Relaxed structures from a DFT study of Fe on Ga's site at the perfect basal screw dislocation in GaN (P63mc)

They can include metastable forms and reference structures, such as a clean host or a free molecule. Learned potentials proposed many of the starting structures, and made any amorphous part.

The defect in the dipole's cell (FeGa287N288, net moment 5 μB), relaxed in r2SCAN:
576
Lattice="16.6421 -15.5336 1.5917 16.5744 15.5336 -1.592 0 0 12.7345" pbc="T T T"
N 23.268 7.437 -0.69
Ga 10.365 8.082 -0.626
N 12.206 7.45 -0.474
Ga 21.432 8.089 -0.517
N 21.436 10.043 -0.496
Ga 12.21 10.669 -0.487
N 21.427 4.871 -0.404
Ga 12.219 5.499 -0.416
N 17.737 7.458 -0.407
Ga 15.897 8.091 -0.398
N 15.9 10.041 -0.402
Ga 17.738 10.68 -0.397
N 15.904 4.865 -0.312
Ga 17.739 5.508 -0.322
N 17.734 12.631 -0.323
Ga 15.895 13.266 -0.299
N 12.204 2.262 -0.182
Ga 21.391 2.919 -0.226
N 17.722 2.274 -0.131
Ga 15.891 2.915 -0.143
N 15.927 -0.318 0.139
Ga 17.756 0.327 0.117
N 21.436 -0.33 0.216
Ga 12.24 0.317 0.182
N 3.86 2.274 0.208
Ga 29.738 2.912 0.187
N 17.768 -2.904 0.327
Ga 15.929 -2.268 0.301
Ga 23.241 0.342 0.308
N 25.992 2.247 0.335
N 12.246 -2.919 0.39
Ga 21.458 -2.276 0.426
N 10.43 -0.325 0.378
Ga 10.413 -2.269 0.532
N 23.297 -2.896 0.636
Ga 7.61 2.903 0.562
N 7.613 4.853 0.612
Ga 26.048 5.488 0.622
N 10.404 -5.501 0.651
Ga 23.308 -4.85 0.659
N 27.012 -5.5 0.941
Ga 6.701 -4.85 0.936
Ga 24.201 8.082 0.88
N 6.69 -2.894 0.964
Ga 24.205 2.896 1.037
N 24.219 4.847 0.979
Ga 9.444 5.489 0.966
N 9.431 7.442 0.952
Ga 27.02 -2.269 1.062
N 20.5 7.46 1.09
Ga 13.134 8.086 1.125
N 13.137 10.035 1.11
Ga 20.505 10.679 1.112
N 28.853 -2.918 1.203
Ga 4.854 -2.271 1.174
N 27.034 -0.324 1.214
N 9.393 2.247 1.244
N 13.147 4.859 1.2
Ga 20.5 5.511 1.189
N 14.975 7.453 1.194
Ga 18.661 8.095 1.178
N 18.664 10.045 1.186
Ga 14.975 10.675 1.192
Ga 6.645 0.35 1.317
N 18.662 4.872 1.276
Ga 14.981 5.503 1.266
N 14.974 12.625 1.277
Ga 18.659 13.267 1.277
N 4.838 -0.32 1.39
Ga 28.846 0.317 1.409
N 20.456 2.271 1.403
Ga 13.135 2.912 1.4
Ga 18.639 2.921 1.442
N 32.535 -0.318 1.454
Ga 1.148 0.328 1.479
N 14.968 2.27 1.465
N 14.998 -13.263 1.72
N 18.68 -0.318 1.737
Ga 15 0.321 1.714
Ga 18.679 -12.612 1.751
N 13.175 -0.324 1.789
Ga 20.504 0.336 1.757
N 28.808 2.263 1.77
Ga 4.795 2.926 1.84
N 18.698 -10.662 1.911
Ga 15.014 -10.031 1.918
N 15.008 -2.909 1.908
Ga 18.69 -2.268 1.912
Ga 26.982 2.908 1.933
N 13.179 -10.674 1.981
Ga 20.535 -10.021 1.999
N 15.008 -8.081 1.991
Ga 18.694 -7.439 2.009
N 18.697 -5.489 2.001
Ga 15.009 -4.859 1.994
N 20.528 -2.905 2.018
Ga 13.17 -2.273 1.955
N 24.292 -0.316 2.034
Ga 9.445 0.318 1.961
N 6.59 2.242 2.025
N 20.534 -8.073 2.096
Ga 13.168 -7.448 2.058
N 13.171 -5.499 2.074
Ga 20.537 -4.856 2.076
N 9.464 -8.093 2.23
N 9.463 -2.908 2.165
Ga 24.247 -2.259 2.238
N 26.995 4.85 2.173
Ga 6.663 5.489 2.194
Ga 24.236 -7.449 2.303
N 24.242 -5.494 2.273
Ga 9.472 -4.858 2.256
N 7.634 -5.496 2.506
Ga 26.08 -4.858 2.52
Ga 7.64 -2.257 2.545
N 23.268 7.442 2.494
N 26.071 -2.908 2.612
N 10.388 4.85 2.598
Ga 23.27 5.487 2.582
Ga 10.365 8.082 2.558
N 12.206 7.45 2.71
Ga 21.432 8.091 2.667
N 21.436 10.044 2.688
Ga 12.21 10.668 2.696
N 3.922 -2.902 2.765
Ga 29.778 -2.272 2.821
N 7.687 -0.313 2.757
Ga 26.051 0.319 2.816
N 23.194 2.239 2.77
Ga 10.378 2.907 2.834
N 21.429 4.875 2.78
Ga 12.22 5.499 2.768
N 17.737 7.458 2.777
Ga 15.897 8.091 2.785
N 15.9 10.041 2.782
Ga 17.739 10.68 2.787
Ga 21.399 2.924 2.948
N 15.904 4.865 2.872
Ga 17.74 5.509 2.862
N 17.735 12.631 2.86
Ga 15.896 13.266 2.885
N 2.077 -0.316 3.045
N 29.783 -0.323 2.985
Ga 3.902 0.339 3.03
N 12.204 2.262 3.002
Ga 15.89 2.915 3.043
Ga 31.608 0.322 3.063
N 17.72 2.274 3.056
N 17.756 -13.259 3.319
Ga 15.924 -12.618 3.326
N 15.926 -0.318 3.324
Ga 17.754 0.328 3.303
N 21.444 -0.321 3.397
Ga 12.24 0.317 3.366
N 3.86 2.275 3.391
Ga 29.743 2.912 3.37
N 15.938 -10.669 3.496
Ga 17.774 -10.025 3.508
N 17.768 -2.903 3.512
Ga 15.929 -2.268 3.485
Ga 23.251 0.349 3.475
N 26.001 2.249 3.525
N 21.464 -10.657 3.592
Ga 12.252 -10.034 3.597
N 17.771 -8.075 3.593
Ga 15.931 -7.442 3.583
N 15.933 -5.493 3.587
Ga 17.772 -4.854 3.584
N 12.246 -2.919 3.574
Ga 21.461 -2.272 3.608
N 10.43 -0.325 3.562
N 12.24 -8.084 3.657
Ga 21.465 -7.442 3.703
N 21.469 -5.49 3.684
Ga 12.244 -4.866 3.671
Ga 10.413 -2.269 3.716
Ga 7.61 2.903 3.746
Ga 10.399 -7.451 3.808
N 10.404 -5.5 3.835
Ga 23.309 -4.849 3.843
N 23.298 -2.894 3.82
N 7.613 4.853 3.796
Ga 26.052 5.491 3.807
N 23.302 -8.091 3.874
N 27.012 -5.5 4.125
Ga 6.701 -4.849 4.12
N 6.69 -2.894 4.147
Ga 9.443 5.49 4.149
N 9.431 7.443 4.136
Ga 24.202 8.085 4.064
Ga 27.021 -2.27 4.244
Ga 24.219 2.905 4.222
N 24.223 4.854 4.164
N 20.5 7.461 4.274
Ga 13.134 8.086 4.309
N 13.138 10.035 4.294
Ga 20.505 10.679 4.296
N 28.854 -2.918 4.386
Ga 4.854 -2.271 4.357
N 27.038 -0.325 4.396
N 9.393 2.248 4.428
N 13.147 4.859 4.384
Ga 20.501 5.512 4.372
N 14.975 7.453 4.377
Ga 18.661 8.095 4.361
N 18.664 10.045 4.37
Ga 14.976 10.675 4.375
Ga 6.644 0.35 4.501
N 18.664 4.872 4.46
Ga 14.982 5.503 4.45
N 14.975 12.624 4.461
Ga 18.658 13.267 4.461
N 4.838 -0.32 4.573
N 32.537 -0.318 4.637
Ga 28.849 0.317 4.592
N 14.968 2.27 4.65
N 20.469 2.275 4.583
Ga 13.135 2.912 4.585
Ga 18.646 2.921 4.624
Ga 1.149 0.328 4.663
N 15.002 -13.263 4.903
Ga 18.68 -12.612 4.933
N 18.685 -0.316 4.92
Ga 15 0.322 4.899
Ga 20.51 0.34 4.94
N 13.175 -0.323 4.973
N 28.816 2.262 4.953
Ga 4.794 2.926 5.023
N 18.698 -10.661 5.094
Ga 15.016 -10.031 5.101
N 15.008 -2.909 5.093
Ga 13.17 -2.272 5.139
Ga 18.692 -2.266 5.095
Ga 9.445 0.318 5.144
Ga 26.991 2.909 5.115
N 13.181 -10.674 5.164
Ga 20.535 -10.021 5.182
N 15.009 -8.08 5.175
Ga 13.168 -7.447 5.241
Ga 18.695 -7.438 5.192
N 18.698 -5.488 5.185
Ga 15.009 -4.858 5.177
N 20.53 -2.901 5.201
N 24.294 -0.311 5.216
N 6.589 2.242 5.209
N 20.534 -8.072 5.28
N 13.172 -5.499 5.258
Ga 20.539 -4.853 5.259
N 9.463 -2.906 5.349
N 9.465 -8.09 5.414
Ga 9.472 -4.857 5.44
Ga 24.248 -2.255 5.42
N 26.999 4.852 5.356
Ga 6.663 5.489 5.377
Ga 24.236 -7.448 5.487
N 24.242 -5.493 5.456
N 7.634 -5.493 5.69
Ga 26.08 -4.858 5.703
Ga 7.64 -2.257 5.729
N 23.269 7.446 5.677
Ga 10.365 8.083 5.742
N 26.071 -2.907 5.794
N 10.388 4.85 5.782
Ga 23.272 5.492 5.765
N 3.922 -2.902 5.949
N 7.687 -0.313 5.941
N 23.203 2.246 5.949
N 12.206 7.45 5.894
Ga 21.432 8.092 5.851
N 21.436 10.045 5.872
Ga 12.21 10.668 5.88
Ga 29.78 -2.273 6.004
Ga 26.055 0.32 5.994
Ga 10.377 2.907 6.018
N 21.431 4.878 5.963
Ga 12.219 5.5 5.951
Ga 17.741 5.508 6.046
N 17.737 7.458 5.96
Ga 15.897 8.091 5.969
N 15.9 10.041 5.966
Ga 17.738 10.68 5.97
N 17.734 12.631 6.044
Ga 21.407 2.928 6.132
N 15.905 4.865 6.056
Ga 15.896 13.266 6.069
N 2.077 -0.316 6.23
N 29.787 -0.324 6.167
Ga 3.901 0.339 6.214
Ga 31.611 0.322 6.246
N 12.204 2.262 6.186
N 17.726 2.275 6.239
Ga 15.894 2.915 6.226
N 17.759 -13.259 6.503
Ga 15.928 -12.618 6.509
N 15.93 -0.317 6.508
Ga 12.24 0.317 6.55
Ga 17.759 0.328 6.487
N 21.449 -0.316 6.58
N 3.86 2.275 6.575
Ga 29.752 2.913 6.551
N 15.939 -10.668 6.679
Ga 17.775 -10.025 6.692
N 17.769 -2.902 6.696
Ga 15.93 -2.267 6.669
N 10.429 -0.324 6.745
Ga 23.256 0.356 6.66
N 26.008 2.249 6.704
N 21.463 -10.657 6.776
Ga 12.255 -10.033 6.781
N 12.241 -8.083 6.841
N 17.772 -8.075 6.777
Ga 15.932 -7.442 6.767
N 15.934 -5.492 6.771
Ga 17.773 -4.852 6.768
N 12.246 -2.918 6.757
Ga 21.463 -2.267 6.792
Ga 21.466 -7.441 6.887
N 21.47 -5.487 6.867
Ga 12.244 -4.865 6.855
Ga 10.413 -2.269 6.899
Ga 7.609 2.903 6.929
Ga 10.4 -7.45 6.991
N 10.405 -5.498 7.018
Ga 23.31 -4.846 7.026
N 23.3 -2.89 7.003
N 7.613 4.853 6.979
Ga 26.056 5.493 6.989
N 23.302 -8.09 7.057
Ga 24.203 8.087 7.247
N 27.012 -5.498 7.309
Ga 6.701 -4.848 7.304
N 6.69 -2.893 7.331
N 24.226 4.86 7.345
Ga 9.443 5.49 7.333
N 9.43 7.443 7.32
Ga 27.022 -2.271 7.425
Ga 24.235 2.915 7.401
Ga 4.854 -2.271 7.541
N 20.5 7.462 7.457
Ga 13.134 8.086 7.493
Ga 18.661 8.096 7.545
N 13.137 10.035 7.478
Ga 20.504 10.68 7.48
N 28.855 -2.919 7.57
N 27.042 -0.327 7.573
N 9.392 2.248 7.612
N 13.147 4.859 7.567
N 18.665 4.872 7.643
Ga 14.982 5.503 7.633
Ga 20.501 5.514 7.556
N 14.975 7.453 7.561
N 18.664 10.046 7.553
Ga 14.975 10.675 7.559
N 14.974 12.625 7.645
Ga 18.658 13.268 7.644
Ga 6.644 0.35 7.685
N 4.838 -0.32 7.757
N 32.536 -0.318 7.822
Ga 1.148 0.328 7.847
Ga 28.854 0.315 7.773
N 14.968 2.271 7.832
N 20.478 2.279 7.769
Ga 13.135 2.912 7.768
Ga 18.65 2.922 7.808
N 15.007 -13.264 8.086
Ga 18.68 -12.612 8.118
N 18.691 -0.313 8.104
Ga 15 0.322 8.081
Ga 20.518 0.343 8.126
N 28.828 2.26 8.131
N 13.176 -0.323 8.156
Ga 4.794 2.926 8.207
N 13.183 -10.674 8.348
N 18.698 -10.661 8.278
Ga 15.018 -10.03 8.285
N 15.009 -2.909 8.276
Ga 13.17 -2.272 8.323
Ga 18.694 -2.264 8.279
Ga 9.445 0.318 8.328
Ga 27.007 2.902 8.289
Ga 20.535 -10.021 8.366
N 15.01 -8.08 8.358
Ga 13.169 -7.447 8.425
Ga 18.695 -7.437 8.376
N 13.172 -5.498 8.441
N 18.699 -5.487 8.368
Ga 15.01 -4.858 8.361
Ga 20.54 -4.851 8.443
N 20.533 -2.898 8.385
N 24.293 -0.301 8.405
N 6.589 2.242 8.392
N 20.535 -8.072 8.463
N 9.463 -2.906 8.533
N 27.002 4.847 8.538
N 9.466 -8.089 8.597
N 24.242 -5.493 8.639
Ga 9.473 -4.856 8.623
Ga 24.248 -2.25 8.605
Ga 6.663 5.489 8.561
Ga 24.236 -7.448 8.67
N 7.635 -5.492 8.873
Ga 26.08 -4.855 8.887
Ga 7.64 -2.257 8.913
Ga 23.273 5.494 8.946
N 23.267 7.448 8.858
Ga 10.365 8.083 8.925
N 26.071 -2.904 8.977
N 10.388 4.85 8.965
Ga 21.431 8.093 9.034
N 3.922 -2.901 9.133
N 7.687 -0.313 9.124
N 23.219 2.264 9.131
N 21.431 4.881 9.147
Ga 12.219 5.5 9.135
N 12.206 7.45 9.077
N 17.737 7.459 9.144
N 15.9 10.042 9.149
N 21.435 10.046 9.055
Ga 12.209 10.669 9.064
Ga 29.778 -2.273 9.189
Ga 26.064 0.318 9.167
Ga 10.377 2.907 9.201
N 15.905 4.865 9.239
Ga 17.74 5.509 9.229
Ga 15.897 8.092 9.153
Ga 17.738 10.68 9.154
N 17.734 12.631 9.228
Ga 21.41 2.934 9.324
Ga 15.895 13.266 9.253
N 2.077 -0.316 9.414
N 29.782 -0.324 9.354
Ga 3.901 0.339 9.398
Ga 31.607 0.321 9.431
N 12.204 2.262 9.369
N 17.724 2.275 9.419
Ga 15.892 2.915 9.408
N 17.758 -13.259 9.687
Ga 15.927 -12.619 9.695
N 15.929 -0.318 9.69
Ga 12.24 0.317 9.733
Ga 17.758 0.329 9.668
Ga 29.745 2.911 9.74
N 21.46 -0.309 9.767
N 3.86 2.275 9.759
N 15.939 -10.669 9.863
Ga 17.774 -10.025 9.876
N 12.246 -2.918 9.941
N 17.769 -2.902 9.878
Ga 15.93 -2.268 9.852
N 10.43 -0.325 9.929
Ga 23.273 0.357 9.869
N 26.014 2.243 9.856
N 21.463 -10.657 9.959
Ga 12.257 -10.034 9.964
N 12.241 -8.084 10.024
N 17.772 -8.075 9.96
Ga 15.932 -7.442 9.951
N 15.934 -5.492 9.954
N 21.47 -5.489 10.05
Ga 12.244 -4.865 10.039
Ga 17.773 -4.853 9.951
Ga 21.466 -2.265 9.976
Ga 21.466 -7.442 10.07
Ga 10.413 -2.269 10.083
Ga 7.609 2.903 10.113
N 23.302 -8.09 10.24
Ga 10.4 -7.45 10.175
N 10.405 -5.499 10.202
Ga 23.309 -4.847 10.209
N 23.301 -2.892 10.186
N 7.613 4.853 10.163
Ga 26.05 5.487 10.166
Ga 24.202 8.081 10.431
N 27.012 -5.498 10.492
Ga 6.701 -4.849 10.488
N 6.69 -2.894 10.515
N 24.218 4.849 10.515
Ga 9.443 5.49 10.516
N 9.431 7.443 10.503
Ga 27.018 -2.267 10.611
Fe 24.244 2.876 10.625
N 20.5 7.461 10.641
Ga 4.854 -2.271 10.725
Ga 20.5 5.513 10.741
N 14.974 7.453 10.744
Ga 13.134 8.087 10.676
Ga 18.661 8.095 10.729
N 13.137 10.035 10.661
N 18.664 10.046 10.737
Ga 14.975 10.676 10.743
Ga 20.504 10.679 10.664
N 28.852 -2.917 10.754
N 27.031 -0.321 10.764
N 9.392 2.247 10.795
N 13.147 4.859 10.751
N 18.663 4.872 10.827
Ga 14.981 5.503 10.817
N 14.973 12.625 10.828
Ga 18.658 13.267 10.828
N 4.838 -0.32 10.941
Ga 6.644 0.35 10.868
N 20.467 2.275 10.945
N 32.535 -0.318 11.006
Ga 1.148 0.328 11.031
Ga 28.844 0.318 10.959
N 14.968 2.27 11.014
Ga 13.135 2.912 10.951
Ga 18.645 2.922 10.99
N 15.003 -13.264 11.272
Ga 18.679 -12.612 11.302
N 13.176 -0.323 11.34
N 18.687 -0.316 11.285
Ga 15 0.322 11.264
Ga 20.512 0.339 11.307
N 28.804 2.264 11.319
Ga 4.794 2.926 11.391
N 13.181 -10.675 11.533
N 18.698 -10.662 11.462
Ga 15.016 -10.031 11.469
Ga 20.535 -10.021 11.55
N 15.009 -8.081 11.542
Ga 15.009 -4.859 11.544
N 15.009 -2.909 11.459
Ga 13.17 -2.272 11.506
Ga 18.693 -2.266 11.462
Ga 9.445 0.318 11.512
Ga 26.974 2.91 11.478
N 20.534 -8.072 11.647
Ga 13.169 -7.447 11.609
Ga 18.695 -7.439 11.559
N 13.172 -5.499 11.625
N 18.698 -5.488 11.551
Ga 20.538 -4.855 11.625
N 20.53 -2.903 11.564
N 24.29 -0.315 11.595
N 6.59 2.242 11.576
N 9.463 -2.907 11.716
N 26.993 4.851 11.722
Ga 6.663 5.489 11.744
N 9.465 -8.092 11.779
N 24.242 -5.493 11.823
Ga 9.472 -4.858 11.807
Ga 24.247 -2.26 11.791
Ga 24.236 -7.449 11.854
N 7.634 -5.496 12.057
Ga 26.08 -4.857 12.071
Ga 7.64 -2.257 12.096
N 10.388 4.85 12.149
Ga 23.269 5.478 12.128
N 26.071 -2.907 12.163
N 3.922 -2.902 12.317
N 7.687 -0.313 12.308
N 23.165 2.211 12.342
Ga 29.777 -2.271 12.372
Ga 26.048 0.317 12.368
Ga 10.378 2.907 12.385
N 29.781 -0.322 12.536
N 2.077 -0.316 12.597
Ga 3.901 0.339 12.582
Ga 31.606 0.322 12.614
N 17.757 -13.259 12.871
Ga 15.926 -12.619 12.879
N 15.938 -10.669 13.047
N 21.463 -10.657 13.143
Ga 12.252 -10.034 13.147
Ga 17.774 -10.025 13.059
N 17.771 -8.076 13.144
Ga 15.931 -7.443 13.134
N 15.934 -5.493 13.138
Ga 17.772 -4.854 13.134
N 12.24 -8.084 13.208
N 21.469 -5.49 13.234
Ga 12.244 -4.866 13.222
Ga 21.465 -7.442 13.254
N 23.302 -8.09 13.424
Ga 10.398 -7.453 13.358
